(001) face of bare monoclinic HfO₂, ordered monolayer of the phosphonic acid C18H39O3P (R-PO(OH)2 → RPO3H* + H*, R = octadecyl, H* on a surface anion), molecular coverage 2.53 nm⁻², 2 per periodic cell | rev-vdW-DF2 (remark: protons moved, so the layer isn't quite the equation's product; includes a rearrangement of the surface) | number of tail bonds in the gauche conformation 0 per cell | average number of bonds between adsorbate and surface, N_b 4 per molecule | mean molecule–substrate oxygen–hafnium bond distance 2.27 angstrom
pristine Cu(111), ordered monolayer of the sulfonic acid C18H38O3S (R-SO3H → RSO3* + ½ H2, R = octadecyl), molecular coverage 5.21 nm⁻², 2 per periodic cell | rev-vdW-DF2 | number of tail bonds in the gauche conformation 0 per cell | average number of bonds between adsorbate and surface, N_b 2.5 per molecule | mean molecule–substrate oxygen–copper bond distance 2.09 angstrom
bare wurtzite ZnO(10-10), ordered monolayer of the thiol C12H26S (R-SH → RS* + H*, R = dodecyl, H* on a surface anion), molecular coverage 3.98 nm⁻², 2 per periodic cell | rev-vdW-DF2 | number of tail bonds in the gauche conformation 0 per cell | average number of bonds between adsorbate and surface, N_b 1.5 per molecule | mean molecule–substrate sulfur–zinc bond distance 2.35 angstrom
clean Cu₂O(111), ordered monolayer of the alcohol C4H10O (R-OH → RO* + H*, R = butyl, H* on a surface anion), molecular coverage 3.23 nm⁻², 1 per periodic cell | rev-vdW-DF2 (remark: a non-stoichiometric surface may be more stable; protons moved, so the layer isn't quite the equation's product; includes a rearrangement of the surface) | number of tail bonds in the gauche conformation 0 per cell | average number of bonds between adsorbate and surface, N_b 1 per molecule | O(molecule)–Cu(surface) bond length 1.95 angstrom
pristine W(110), ordered monolayer of the thiol C11H24S (R-SH → RS* + ½ H2, R = undecyl), molecular coverage 3.54 nm⁻², 1 per periodic cell | rev-vdW-DF2 | number of tail bonds in the gauche conformation 0 per cell | average number of bonds between adsorbate and surface, N_b 3 per molecule | mean molecule–substrate sulfur–tungsten bond distance 2.49 angstrom
α-cristobalite SiO2(101) with 4.9 single silanols per nm², ordered monolayer of the silanetriol C11H26O3Si (O-H* + R-Si(OH)3 → O-Si(OH)2R* + H2O, R = undecyl), 4.9 molecules per nm², 2 per cell | rev-vdW-DF2 (remark: the silanes aren't cross-linked) | number of tail bonds in the gauche conformation 0 per cell | average number of bonds between adsorbate and surface, N_b 1 per molecule | mean molecule–substrate silicon–oxygen bond distance 1.67 angstrom
bare Mo(110), ordered monolayer of the carboxylic acid C13H23F3O2 (R-COOH → RCOO* + ½ H2, R = 12,12,12-trifluorododecyl), 4.09 molecules per nm², 2 per cell | rev-vdW-DF2 (remark: a carboxylate has bent over, and binds through its carbon too) | number of tail bonds in the gauche conformation 0 per cell | average number of bonds between adsorbate and surface, N_b 6 per molecule | mean molecule–substrate oxygen–molybdenum bond distance 2.18 angstrom | mean molecule–substrate carbon–molybdenum bond distance 2.44 angstrom
pristine Ag(111), ordered monolayer of the thiol C11H24S (R-SH → RS* + ½ H2, R = undecyl), molecular coverage 4.63 nm⁻², 1 per periodic cell | rev-vdW-DF2 (remark: without the metal adatoms that real thiolates bind) | number of tail bonds in the gauche conformation 0 per cell | average number of bonds between adsorbate and surface, N_b 2 per molecule | mean molecule–substrate sulfur–silver bond distance 2.53 angstrom